Computed values

1. CaAgTeF (P4/nmm), +1% uniaxial strain along [001]: TASK electron effective mass 0.37 electron masses
2. ordered Sr₂Zn₀.₅Cd₀.₅Si₂OS₆ (P4̄), +1% [100] uniaxial strain: PBEsol electron effective mass 0.35 electron masses
3. C₁₃H₆F₃I₂N (P2₁2₁2₁), external pressure of 4 GPa: rVV10 (remark: doubtful: the cell isn't fully relaxed) electron effective mass 3.33 electron masses
4. SrPbO3 (R-3c): HISS electron effective mass 0.32 electron masses
5. Rb₃AlF₆ (I4/m): r²SCAN electron effective mass 0.50 electron masses
6. carbon diselenide (Pbcn): PBEsol+D3 (remark: doubtful) electron effective mass 1.44 electron masses
7. CF₅NS₂ (P1̄), (100) plane strained biaxially by +1%: LDA (remark: doubtful) electron effective mass 5.03 electron masses
8. C₁₈H₁₄O₂Se₂ (P1̄): rVV10 (remark: doubtful) electron effective mass 1.11 electron masses
9. Hf₂ZrGeO₈ (C2/m): PBEsol electron effective mass 0.62 electron masses
10. Pb₃MgSe₄ (I4/mmm): r²SCAN electron effective mass 0.18 electron masses
11. Al3N2As (Cmc21), +2.25% biaxial strain in the (001) plane: PBEsol electron effective mass 0.32 electron masses
12. CsHg₂GaTe₄ (I222): TM electron effective mass 0.22 electron masses
13. InSbP₂O₈ (C2/m): PBEsol electron effective mass 0.57 electron masses
14. C5H8NO3PS (P21/c), at 3 GPa: LDA (remark: doubtful) electron effective mass 6.22 electron masses
15. ordered Ba₀.₅Sr₀.₅In₂O₄ (P3̄1m): SG4 electron effective mass 0.26 electron masses
16. cubic cesium silver bismuth chloride, -2.25% (001) biaxial strain, out-of-plane dimension fixed: SCAN+rVV10 electron effective mass 0.37 electron masses
17. C₆H₅BrN₂ (P1̄): r2SCAN+D4 (remark: doubtful) electron effective mass 7.61 electron masses
18. C₁₂H₁₂S₄ (P2₁/c), external pressure of 8 GPa: rVV10 (remark: doubtful: the cell isn't fully relaxed) electron effective mass 3.69 electron masses
19. HfTi3O8 (Immm), +1.6% uniaxial strain along [100]: r2SCAN+D3(BJ)-ATM (remark: doubtful) electron effective mass 1.10 electron masses
20. PbSnMgSe₃ (Imm2): r²SCAN electron effective mass 0.22 electron masses
21. Ga₂Al₂B₃N₇ (R3m): r²SCAN electron effective mass 0.45 electron masses
22. Au₂GaAsSe₄ (I4̄): SCAN+rVV10 electron effective mass 0.23 electron masses
23. C₁₀H₁₄O₄Pd (P1̄): rVV10 (remark: doubtful) electron effective mass 6.48 electron masses
24. Bi2S2Se (R-3m): LDA (VWN) electron effective mass 0.16 electron masses